Simulation summary

Compound	Symmetry	Case	observed	Functional	Remark	Result
ordered AlP0.5As0.5	P3m1	-	-	GFN1-xTB (tight binding)	without LO-TO splitting	top zone-centre optical mode 418 cm-1
HgGa4As4S	R3m	-	-	HLE17	-	CBM effective mass 0.03 m₀
SrTiP2O8	C2/c	-	SrTiP2O8 (phase not stated): optical gap 3.6 eV (UV absorption edge, UV-Vis absorption)	HSE06	-	calculated bandgap 4.51 eV
Ca5PdAg4	P4/mmm	+1% uniaxial strain along [100], other dimensions held	-	PET-OMAD-S (machine-learned potential)	-	strain energy 0.485 meV/atom; applied uniaxial stress (σ > 0 for tension) 0.654 GPa